Simulation summary

largely disordered AlPt gate on a-HfO<sub>2</sub> by r2SCAN meta-GGA (remark: a learned potential made the glass) => work function Φ of the detached electrode 4.378 eV, work of separation with slabs frozen at the interface geometry 2.580 J/m2